Calculated properties

With PET-OMAD-S (machine-learned potential), we obtain for Sc3Sb2Se [Immm, No. 71] (-3.6% uniaxial strain along [100]) a lowest optical phonon frequency at Γ (imaginary shown as negative) of 51.61 cm^-1.
Calculations on Zr5Zn [P-62m, No. 189] with r2SCAN+rVV10 (remark: doubtful: it includes the strain energy of another functional's geometry) yield a formation energy per atom of 0.0 eV atom⁻¹.
Calculations on SrMg3Cd2 [P6/mmm, No. 191] with HSE12 yield an electronic density of states near the Fermi level (within about 0.2 eV) of 0.392 states/eV per atom.
Calculations on RbLiMgS2 [I-4m2] with PBEsol yield an elastic stiffness c13 of 13.26 GPa, an elastic stiffness c33 of 42.85 GPa, an elastic stiffness c44 of 8.55 GPa, a Poisson's ratio (Hill) of 0.261, a vL (polycrystal) of 4.269 km s⁻¹ and a S-wave velocity of the polycrystalline material of 2.427 km s⁻¹.
Calculations on Pt2Mo-type VNi2 [Immm, No. 71] (+3% uniaxial strain along [001], other dimensions held) with HSE06 (remark: without LO-TO splitting) yield a top zone-centre optical mode of 269 cm^-1.
Calculations on SrMn2Sb2 [P-3m1, No. 164] with PET-OMat-S (machine-learned potential) (remark: not the ground state; doubtful: it relaxed to a cell whose proportions differ from the given one's by over 8%) yield a lowest optical phonon frequency at Γ (imaginary shown as negative) of 54.30 cm^-1.
With r2SCAN, we obtain for SrRh2B2N [I4/mmm, No. 139] (at 2.5 GPa) a volume change of -1.291 %.
With PBEsol+SOC, we obtain for Co4GaAlSn2 [Pmmm, No. 47] a computed energy gap of 0.0 eV.
With PBEsol, we obtain for Au3Si [I4/mcm, No. 140] (on the lattice of Ir3Si) an average distance from each atom to its closest neighbor of 2.485 Å and a mean radius of the first coordination shell around the gold site of 2.722 Å.
Calculations on phi-AgIn2 with PBEsol yield an electronic density of states near the Fermi level (within about 0.2 eV) of 0.392 states/eV per atom.
In experiments on unstrained MnNi3 (Cu3Au type, Pm-3m), the saturation moment per atom is 1.1 μB (0 K, ordered). Calculations on Cu3Au-type MnNi3 (-1.6% biaxial strain in the (001) plane) with rSCAN yield a magnetic moment per atom of 1.4 Bohr magnetons per atom.
With SevenNet-0 (machine-learned potential), we obtain for Co5Al2 [R-3m, No. 166] an elastic stiffness c44 of 62.95 GPa, a Poisson's ratio (Hill) of 0.384, a vL (polycrystal) of 6.331 km s⁻¹, a S-wave velocity of the polycrystalline material of 2.744 km s⁻¹ and a Debye temperature from elastic constants of 409.7 K.
Calculations on InAlSb2 [R3m, No. 160] (on the lattice of InGaSb2) with HSE06 yield a computed energy gap of 1.0 eV.
Calculations on BaZn3Si [R3m, No. 160] (on the lattice of BaAu3Si) with BEEF-vdW (remark: doubtful) yield an electronic density of states near the Fermi level (within about 0.2 eV) of 0.583 states/eV per atom.
With PBEsol, we obtain for Nb6C2ON3 [Cm, No. 8] an electronic density of states near the Fermi level (within about 0.4 eV) of 0.156 states/eV per atom.
With vdW-DF2, we obtain for Na3Ag3Sb2 [R-3m] (-1% uniaxial strain along [0001]) an E_strain of 0.282 meV per atom and a σ_uniaxial (tensile > 0) of -0.289 GPa.
Calculations on BiFeB2O6 [R-3] (on the lattice of YFeB2O6) with HSE06 yield a lowest optical phonon frequency at Γ (imaginary shown as negative) of 118.6 cm^-1.
With PBEsol, we obtain for CsRbCdCa2O4 [Cm, No. 8] a conduction-band effective mass of 0.35 m_e.
Calculations on trirutile MgBi2O6 (+3% uniaxial strain along [001]) with PBEsol yield an E_strain of 6.938 meV per atom and a σ_uniaxial (tensile > 0) of 5.691 GPa.
Calculations on Sn2Pt2S7Te [Cm, No. 8] (+1.8% shear strain between [001] and [010]) with r2SCAN yield an E_strain of 0.538 meV per atom and a shear stress of 0.411 GPa.
Calculations on PdGe [P213] with HSE06 (remark: without LO-TO splitting) yield a top zone-centre optical mode of 172 cm^-1.
Calculations on BaBi2S2O4 [C2] with PBEsol yield a S-wave velocity of the polycrystalline material of 1.951 km s⁻¹ and a Debye temperature from elastic constants of 239.2 K.
With vdW-DF3-opt2, we obtain for LaPdP [P6_3/mmc, No. 194] (remark: without LO-TO splitting) a top zone-centre optical mode of 277 cm^-1.
Calculations on chalcopyrite magnesium silicon arsenide [I-42d, No. 122] (+1.8% shear strain between [001] and [100]) with EV93 yield an average high-frequency dielectric constant of 8.939 and a n_avg (long-wavelength limit, mean over directions) of 2.990.